| Crystal | Space group | Case | Theory | High-frequency dielectric constant used as input to AMSET |
|---|---|---|---|---|
| InGeTe$_{3}$ | R$\bar{3}$ | temperature: 600, bands: hse06, carriers: holes, doping: 19 | perturbation theory (r2SCAN) | 11.8 |